Calculated properties

PET-OMAD-S (machine-learned potential) predicts that orthorhombic MoRh2Ru4W (space group Amm2) has a volume of 13.8 Å³/atom. DFT-PBEsol predicts that orthorhombic Lu3O4S3Sc (space group Amm2) has a longitudinal speed of sound in a polycrystal of 5.044 km/s, a transverse speed of sound in a polycrystal of 2.768 km/s and an elastic Debye temperature of 372.0 K. DFT-r2SCAN predicts that tetragonal NiTa (space group P4/nmm) has a resistivity times mean free path, ρλ (in the basal plane) of 9.308 10⁻¹⁶ Ω m² and a resistivity times mean free path, ρλ (along c) of 14.83 10⁻¹⁶ Ω m². r²SCAN+SOC predicts that monoclinic Li2SSnTe3Zn (space group Cm) has a mean electron mass of 0.26 m_e. PBE0-1/3 predicts that In5P2Sb3 (space group R3m) has a theoretical band gap of 0.90 eV. r²SCAN+rVV10 gives monoclinic Ge6HfTaTi (space group P2) (at 3 GPa) a theoretical band gap of 0.00 eV. DFT-PBEsol predicts that hexagonal AlMgNi2 (space group P6_3/mmc) has a volume of 13.7 Å³/atom. PET-OMAD-S (machine-learned potential) gives hexagonal SiTi (space group P6_3/mmc) a lowest optical phonon at the zone centre (negative if imaginary) of 170.1 cm⁻¹.